PBE predicts that the (11-20) surface of In3NPAs (P3m1) (8.0 Å film) has an E_vac − E_CBM of 4.5 eV.
PBE gives MgCdZnTe3(11-20) (P3m1) (6.8 Å film) an E_vac − E_CBM of 3.6 eV.